chalcopyrite magnesium silicon arsenide, Si-site Ge, on 1 of 16 sublattice sites by LDA (remark: doubtful: it includes the strain energy of another functional's geometry) -> substitution energy 0.19 eV
NiAl2 (C2/m), (100) surface, 19.3 Å film by GGA-PBEsol -> surface energy 1.21 J/m2
IrSn (P-3m1, no. 164), Ir-site Y, on 1 of 18 sublattice sites by r²SCAN+D3(BJ)-ATM -> density of states within about 0.4 eV of the Fermi level 0.402 states/eV per atom
Nb2Rh (I4/mcm, no. 140) by HISS -> calculated band gap 0.00 eV
Ru2Al3 (I4/mmm), Mo substituting for Ru, 1 in 10 by r²SCAN -> substitution energy 1.95 eV
CsNbCl6 (R-3m), W substituting for Nb, 1 in 4 by r²SCAN -> lattice constant a 6.911 Å, lattice constant c 18.83 Å, mean distance from the doped site to its 6 nearest neighbours 2.332 Å, change in volume per atom -0.572 %
BaBePH (P3m1, no. 156), (11-20) slab, 17.9 Å thick layer by r²SCAN -> surface energy 0.57 J/m2
In5AlAs2Sb4 (P1, no. 1), Sb-site P (site 2 of 4), on 1 of 12 sublattice sites by TM (remark: doubtful: it includes the strain energy of another functional's geometry) -> substitution energy -0.30 eV